Calculated properties

We ran r²SCAN+U on Ba₂ScNpO₆ (barium scandium neptunium oxide) (Fm3̄m) and found that its nearest-neighbour Sc–O distance is 2.11 Å, its nearest-neighbour Np–O distance is 2.14 Å and its nearest-neighbour Ba–O distance is 3.00 Å. We ran r²SCAN+rVV10 on RbNp₂S₆ (rubidium neptunium sulfide) (Immm) and found that its shortest S–S distance is 2.09 Å, its nearest-neighbour Np–S distance is 2.77 Å and its nearest-neighbour Rb–S distance is 3.40 Å. We ran r²SCAN on Co3Si4 (Pnma) and found that its unscreened free-electron (Drude) plasma energy is 3.05 eV, its lowest principal unscreened plasma frequency is 1.89 eV, its energy of the lowest plasmon mode is 20.77 eV, its percentage of solar radiation absorbed by an opaque slab is 53 %, its T_vis of a 10 nm film is 25 % and its spectral width of the hyperbolic regime is 0.08 eV. We ran r²SCAN+rVV10 on Ta₃S₈Br₆ (P1̄) and found that its average volume per atom is 25.9 Å3/atom. We ran r²SCAN on RbIrF₆ (rubidium iridium fluoride) (P1̄) and found that its hole effective mass along a direction 6° from [111] is 41 m₀. When Sr₂Sn₂N (strontium tin nitride) (P2₁/m) is calculated with r²SCAN+rVV10, the spectral width of the hyperbolic regime is 0.39 eV and the mean ε2 over 800–2500 nm (interband only, no Drude term) is 5.2. When AgHgRhF₆ (silver mercury rhodium fluoride) (P3̄1c) is calculated with r²SCAN, the energy separation between the two highest valence bands is 0.00 eV. We ran r²SCAN on the Y-Ni-Au-Al compound Y₂NiAuAl₆ (P4mm) and found that its E_form is -0.62 eV atom⁻¹. When the Sc-Mg-Al compound ScMg₂Al (Pmmm) is calculated with r²SCAN, the shortest Mg–Mg distance is 2.99 Å and the nearest-neighbour Sc–Al distance is 2.99 Å. We ran r²SCAN on LaScW₂C₃ (lanthanum scandium tungsten carbide) (Cm) and found that its E_form is -0.28 eV atom⁻¹. We ran r²SCAN on Y2H2TeSe (P-3m1) and found that its V_zz at the Te nucleus is 12.8 ×10²¹ V/m², its Te quadrupolar asymmetry parameter η_Q is 0.00, its V_zz at the Se nucleus is 4.53 ×10²¹ V/m² and its Se quadrupolar asymmetry parameter η_Q is 0.00. When Rb2BaUSe4 (P2/m) is calculated with r²SCAN+rVV10, the formation energy relative to the convex hull is 11 meV/atom, the crystal binding energy relative to isolated atoms is 4.35 eV atom⁻¹, the density ρ is 5.20 g/cc and the ΔH_f (incl. SOC) is -1.766 eV atom⁻¹. We ran r²SCAN+rVV10 shifted to the HSE06 gap on kermesite (Sb2OS2) (P-1) and found that its n (λ = 589 nm, E at 39° to a) is 3.08, its principal refractive index at 589 nm (axis inclined 53° to c) is 3.14 and its RI at 589 nm (along b) is 3.34. Measurements on Sb2OS2 (P-1) find a refractive index of 2.75 (kermesite, at 589 nm, anisotropic crystal). We ran r²SCAN on IrB₂ (iridium boride) (Pmmn) and found that its DOS(E_F) (with SOC) is 0.26 per eV per atom and its cohesion energy calculated with SO coupling is 6.37 eV atom⁻¹. When the 193Ir Mössbauer spectrum of V-Rh-Ir compound VRh₂Ir (Cmcm) is calculated with r²SCAN, the Ir Mössbauer isomer shift with respect to iridium metal is 1.14 mm/s. We ran r²SCAN on CaAcOsO₆ (calcium actinium osmium oxide) (P312) and found that its actinium 6d occupation number per atom is 1.0, its occupied Ac 6d band center relative to the Fermi level is -3.99 eV, its actinium 5f occupation number per atom is 0.4, its occupied Ac 5f band center relative to the Fermi level is -3.45 eV, its osmium 5d occupation number per atom is 4.8 and its occupied Os 5d band center relative to the Fermi level is -6.42 eV. When Sc₄BBr₃Cl₂ (C2/m) is calculated with r²SCAN, the scandium 3d occupation number per atom is 1.7, the occupied Sc 3d band center relative to the Fermi level is -2.70 eV, the boron 2p occupation number per atom is 2.8, the occupied B 2p band center relative to the Fermi level is -1.84 eV, the bromine 4p occupation number per atom is 5.4 and the occupied Br 4p band center relative to the Fermi level is -5.54 eV. When the Ca-Au-Sn compound CaAu₃Sn (P4/nmm) is calculated with r²SCAN, the small-sphere absorption in water over the 400–700 nm range is 26 μm²/μm³ and the small-sphere absorption in water over the 700–1350 nm range is 4.2 μm²/μm³. We ran r²SCAN on the Nb-Rh-Pd compound Nb₂RhPd (P4/mmm) and found that its imaginary part of the interband dielectric function at 3 eV is 19 and its imaginary part of the interband dielectric function at 5 eV is 13. When CaCoTa₂N₄ (calcium cobalt tantalum nitride) (Cmcm) is calculated with r²SCAN, the ρλ along the worst axis is 960 ×10⁻¹⁶ Ω m². We ran r²SCAN+rVV10 on ordered K₀.₇₅Na₀.₂₅Se (Immm) and found that its electron DOS effective mass is 1.7 m₀, its conduction-band effective DOS at 300 K is 5.3e+19 cm⁻³, its energy separation between the two lowest conduction bands is 0.19 eV, its effective mass (holes) is 1.6 m₀, its m_h* (DOS) is 1.7 m₀ and its effective valence band density of states (300 K) is 5.4e+19 cm⁻³. We ran r²SCAN on SrCaPt2Zn2 (P-3m1) and found that its average net Bader charge per Sr atom is 1.42 e, its average net Bader charge per Ca atom is 1.41 e, its average net Bader charge per Pt atom is -1.49 e and its average net Bader charge per Zn atom is 0.07 e. When the Ag-Au-In compound Ag₂AuIn (F4̄3m) is calculated with r²SCAN, the unscreened free-electron (Drude) plasma energy is 8.40 eV, the plasmonic FOM (−Re ε/Im ε) at 633 nm is 1.4, the percentage of solar radiation absorbed by an opaque slab is 21 %, the T_vis of a 10 nm film is 38 % and the mean ε2 over 800–2500 nm (interband only, no Drude term) is 21. We ran r²SCAN on VCsP₂S₇ (C2) and found that its net spin moment is 0.00 μB per atom. When LiInSi (lithium indium silicide) (F4̄3m) is calculated with r²SCAN, the computed E_g^dir is 0.99 eV. When the Zr-Cu-In compound ZrCuIn (Cmcm) is calculated with r²SCAN, the indium 5p occupation number per atom is 2.5 and the occupied In 5p band center relative to the Fermi level is -3.17 eV. We ran r²SCAN on AgGa6 (P4/mmm) (remark: metallic, and in good metals electrons carry most of the heat) and found that its Pugh ratio (K/G) is 4.31, its speed of longitudinal sound waves is 3.51 km/s, its shear sound velocity is 1.48 km/s, its average sound velocity is 1.67 km/s, its characteristic Debye temperature Θ is 189 K and its κ_min is 0.52 W/(m·K). We ran r²SCAN on L12 PdCo₃ and found that its average volume per atom is 12.0 Å3/atom. We ran r²SCAN on the Hf-Fe compound Hf₅Fe₃ (P4/mmm) and found that its imaginary part of the interband dielectric function at 0.5 eV is 41, its imaginary part of the interband dielectric function at 0.75 eV is 35, its imaginary part of the interband dielectric function at 1 eV is 34, its imaginary part of the interband dielectric function at 1.25 eV is 31, its imaginary part of the interband dielectric function at 1.5 eV is 28 and its imaginary part of the interband dielectric function at 2 eV is 21. We ran r²SCAN + spin-orbit coupling on Li₂SnF₆ (lithium tin fluoride) (P4₂/mnm) and found that its energy separation of the spin-split valence bands is 0.00 meV, its valence-band spin-splitting coefficient α is 0.00 eV Å, its CB spin splitting is 0.00 meV and its conduction band spin splitting parameter α_c is 0.00 eV Å. When Na₇In₃Se₈ (sodium indium selenide) (P1̄) is calculated with r²SCAN+rVV10, the electron effective mass m* is 0.22 m₀. When Nb₆CP₂ (C2/m) is calculated with r²SCAN, the free-carrier plasma frequency is 3.91 eV, the rms electron group velocity at E_F is 4.66 ×10⁵ m/s, the λ × ρ_0 is 16.1 ×10⁻¹⁶ Ω m², the minimum plasma energy ħω_p is 3.63 eV, the max. plasma freq. is 4.39 eV and the product of resistivity and electron mean free path along the most favourable axis is 13.5 ×10⁻¹⁶ Ω m².